First-principles data

At the r2SCAN meta-GGA level, Pt8GaAl2 [Immm] shows a σ_abs/V for a small spherical nanoparticle in water at λ = 400–700 nm of 15 μm²/μm³ and a σ_abs/V for a small spherical nanoparticle in water at λ = 700–1350 nm of 4.4 μm²/μm³.